Formula; Space group; Method; Volume [Å³/atom]
orthorhombic GeScTe4; Cmc21; r2SCAN+rVV10; 29.7